DFT results

- LiCaAs [P4/nmm]: GGA-PBEsol G_VRH 36.32 GPa, VRH Young's modulus 86.61 GPa, c11 108.0 GPa, c12 14.63 GPa, c13 30.04 GPa
- Cu₂Ni₃Pd₂ [Cm]: EAM (force field) G_VRH 44.92 GPa, VRH Young's modulus 120.7 GPa, frequency of the highest optical mode at Γ in the computed cell 249.9 cm-1, excess enthalpy over a mechanical mixture of C2/m Cu₂Pd₅ and C2/m Cu₂Ni₅ 37.03 meV per atom, Hill-averaged Poisson ratio 0.344, longitudinal acoustic velocity (polycrystalline average) 4.381 km s⁻¹
- SrIn₂P₂ [C2/m]: PET-MAD-S 1.6 (machine-learned potential) G_VRH 33.51 GPa, VRH Young's modulus 83.21 GPa, Hill-averaged Poisson ratio 0.241, longitudinal acoustic velocity (polycrystalline average) 4.542 km s⁻¹, transverse wave speed c_T in a polycrystalline solid 2.652 km s⁻¹, Debye temperature from elastic constants 294.0 K
- Ru₅Ni₆Co [Immm]: PET-OMat-S (machine-learned potential) G_VRH 103.5 GPa, VRH Young's modulus 268.9 GPa, frequency of the highest optical mode at Γ in the computed cell 246.8 cm-1, Hill-averaged Poisson ratio 0.299, longitudinal acoustic velocity (polycrystalline average) 5.873 km s⁻¹, transverse wave speed c_T in a polycrystalline solid 3.143 km s⁻¹
- Ni10Au2In3Co [Pmmm]: PET-OMat-S (machine-learned potential) G_VRH 59.54 GPa, VRH Young's modulus 158.3 GPa, frequency of the highest optical mode at Γ in the computed cell 267.4 cm-1, excess enthalpy over a mechanical mixture of I4/mmm Ni₅AuIn₂ and I4/mmm Ni₅AuCo₂ 23.41 meV per atom, Hill-averaged Poisson ratio 0.330, longitudinal acoustic velocity (polycrystalline average) 4.679 km s⁻¹
- Pb4SSe2Te [R3m]: GGA-PBEsol G_VRH 29.70 GPa, VRH Young's modulus 74.99 GPa, c11 90.71 GPa, c12 26.95 GPa, c13 41.00 GPa
- Ca₃MgGe₈O₂₀ [Pm]: rigid-ion Morse (force field) G_VRH 85.22 GPa, VRH Young's modulus 219.3 GPa, frequency of the highest optical mode at Γ in the computed cell 926.0 cm-1, excess enthalpy over a mechanical mixture of Pbam CaGe₂O₅ and Pbam MgGe₂O₅ 2.440 meV per atom, Hill-averaged Poisson ratio 0.287, longitudinal acoustic velocity (polycrystalline average) 7.565 km s⁻¹
- gamma-magnesium orthogermanate: GGA-PBEsol G_VRH 100.9 GPa, VRH Young's modulus 253.0 GPa, c11 281.1 GPa, c12 116.5 GPa, c44 115.6 GPa, Hill-averaged Poisson ratio 0.254 [experiment: shear modulus = 110 GPa (spinel, single crystal, 298 K), C11 = 300 GPa (spinel, single crystal, 298 K), C12 = 118 GPa (spinel, single crystal, 298 K), C44 = 126 GPa (spinel, single crystal, 298 K)]
- La₃IrNi₂Zn₃ [P6̄2m]: SevenNet-0 (machine-learned potential) G_VRH 18.30 GPa, VRH Young's modulus 50.95 GPa, c11 93.05 GPa, c12 62.15 GPa, c13 74.11 GPa, c33 114.9 GPa
- V2Rh3 [Immm]: PET-MAD-S 1.6 (machine-learned potential) G_VRH 62.92 GPa, VRH Young's modulus 171.6 GPa, Hill-averaged Poisson ratio 0.364, longitudinal acoustic velocity (polycrystalline average) 5.423 km s⁻¹, transverse wave speed c_T in a polycrystalline solid 2.510 km s⁻¹, Debye temperature from elastic constants 352.2 K
- CsK2Au2 [Cmc21]: PET-MAD-S 1.6 (machine-learned potential) G_VRH 5.73 GPa, VRH Young's modulus 14.93 GPa, Hill-averaged Poisson ratio 0.303, longitudinal acoustic velocity (polycrystalline average) 1.979 km s⁻¹, transverse wave speed c_T in a polycrystalline solid 1.051 km s⁻¹, Debye temperature from elastic constants 103.3 K
- NaLi2LaP2 [P-3m1]: PET-OMat-S+D3(BJ) (machine-learned potential) G_VRH 48.00 GPa, VRH Young's modulus 112.7 GPa, c11 128.5 GPa, c12 25.32 GPa, c13 28.53 GPa, c33 98.96 GPa
- Mg₆IrPd₂ [P3̄m1]: SevenNet-l3i5 (machine-learned potential) G_VRH 11.95 GPa, VRH Young's modulus 34.00 GPa, c11 118.6 GPa, c12 69.94 GPa, c13 41.90 GPa, c33 123.2 GPa
- magnesium sulfide [I4̄3m]: r²SCAN G_VRH 10.32 GPa, VRH Young's modulus 28.77 GPa, c11 48.79 GPa, c12 43.17 GPa, c44 22.66 GPa, Hill-averaged Poisson ratio 0.394
- Cd₂HgSeTe₂ [Cmc2₁]: GGA-PBEsol G_VRH 13.75 GPa, VRH Young's modulus 37.37 GPa, Hill-averaged Poisson ratio 0.358, longitudinal acoustic velocity (polycrystalline average) 3.091 km s⁻¹, transverse wave speed c_T in a polycrystalline solid 1.452 km s⁻¹, Debye temperature from elastic constants 152.9 K
- Zn2GaNO2 [Cmc21]: SevenNet-l3i5 (machine-learned potential) G_VRH 54.71 GPa, VRH Young's modulus 145.1 GPa, Hill-averaged Poisson ratio 0.326, longitudinal acoustic velocity (polycrystalline average) 6.166 km s⁻¹, transverse wave speed c_T in a polycrystalline solid 3.134 km s⁻¹, Debye temperature from elastic constants 453.7 K